reduced-density amorphous InGaZnO4 (ρ = 5.53 g cm⁻³), Zn atom (bonded to 4 O at 1.92 to 2.19 Å), sample 8, generated by quenching, no defect introduced by HSE06 on r²SCAN geometries (remark: such values missed their lab check; a learned potential made the glass) => zinc-67 quadrupolar coupling C_Q 45.5 MHz